First-principles data

crystal, space group, case, lab value, functional, remark, result
PtCu3, #166, "(11-20) facet, slab thickness = 5.3 Å", -, MEAM (force field), -, E_surf 1.64 J/m2
OsHBr2Cl4, #12, -, -, rev-vdW-DF2, -, cell volume per atom 24.2 Å³/atom
LaY4Al5, P4/mmm, "(110) surface, 10.2 Å film", -, r2SCAN, -, E_vac − EF 3.12 eV
magnesium difluoride, #60, "(010) facet, slab thickness = 5.6 Å", "bulk MgF2 (P42/mnm): optical gap = 11.8 eV (single crystal, approximate one-photon absorption edge)", sX-LDA, -, theoretical band gap 8.71 eV
Ti3Ag2, #139, "neutral titanium monovacancy (V_Ti) (next to 8 Ti), Ag-rich environment, 25 atoms per supercell", -, HSE06, doubtful: it includes the strain energy of another functional's geometry, formation enthalpy 1.75 eV
MgPtO3, R3c, "(11-20) surface, 5.2 Å film", -, r2SCAN, -, E_surf 1.93 J/m2
CdInSbS, R3m, -, -, MACE-MPA-0+D3(BJ) (machine-learned potential), -, cell volume per atom 30.0 Å³/atom
CsAgO, #139, "neutral copper interstitial (Cu_i), pure-element reservoirs, 36-atom supercell", -, PBEsol, -, formation enthalpy 1.18 eV
Ag2HgSnSe4, #31, "indium on the silver site (In_Ag), 1 in every 8 substituted", -, TM, -, theoretical highest occupied to lowest unoccupied eigenvalue gap 0.159 eV
MgZn2S3, #36, "(100) facet, slab thickness = 11.6 Å", -, PBEsol+U, -, E_vac − E_CBM 3.63 eV
Sc6SbS4, #11, "lead on the antimony site (Pb_Sb), 1 in every 4 substituted", -, LDA, doubtful: it includes the strain energy of another functional's geometry, substitution energy E_sub 0.92 eV
CuRu4Ni3, #10, -, -, HSE06, -, "near-Fermi-level density of states (DOS, window half-width ≈ 0.4 eV) 0.822 states/eV per atom"
SrH12O6Cl2, #150, "bromine on the chlorine site (Br_Cl), 1 in every 4 substituted", -, HSE06, -, theoretical max. energy gap near EF 5.972 eV; theoretical highest occupied to lowest unoccupied eigenvalue gap 5.972 eV
Pt7ZnSi2, I4/mmm, "neutral Zn-on-Pt antisite (12-fold site), 30-atom cell, from the pure elements", -, PBEsol, -, formation enthalpy -0.67 eV
Ru3Sn7, #229, "cadmium on the tin site (Cd_Sn) (4-fold site), 1 in every 28 substituted", -, r2SCAN+D3(BJ)-ATM, doubtful, substitution energy E_sub 0.84 eV
VPd, #129, "(100) facet, slab thickness = 4.6 Å", -, PET-OMat-S (machine-learned potential), -, E_surf 1.73 J/m2
V2WMoSi8, P2/m, "Ti substituting for V (site 2 of 2), 1 in 4", -, HSE06, -, "near-Fermi-level density of states (DOS, window half-width ≈ 0.4 eV) 0.257 states/eV per atom"
Au2Sb, P63/mmc, -, -, HSE06, -, "near-Fermi-level density of states (DOS, window half-width ≈ 0.2 eV) 0.272 states/eV per atom"
RbTeF6, -, "(11-20)-cut slab, about 8 Å thick, orientation given in the ordered crystal's axes, with bromine in place of the outermost fluorine", -, PBEsol, -, "near-Fermi-level density of states (DOS, window half-width ≈ 0.2 eV) 0.150 states/eV per atom"
Ir3Ni4, #139, "rhodium on the iridium site (Rh_Ir) (next to 8 Ir and 4 Ni), 1 in every 15 substituted", -, PBEsol, -, substitution energy E_sub -0.04 eV
Cu2CrGaO4, #12, "cobalt on the copper site (Co_Cu), 1 in every 8 substituted", -, r2SCAN+rVV10, doubtful: it includes the strain energy of another functional's geometry, substitution energy E_sub 0.50 eV
HfNiAl5, P4/mmm, -, -, vdW-DF2, -, "near-Fermi-level density of states (DOS, window half-width ≈ 0.4 eV) 0.373 states/eV per atom"
NbSe2Cl2, #2, -, -, BEEF-vdW, -, harmonic average of the effective mass of holes over crystal directions 2.527 m_e
Sr2MoO5, #12, "rubidium on the strontium site (Rb_Sr) (6-fold site), 1 in every 8 substituted", -, PBEsol, -, substitution energy E_sub 4.23 eV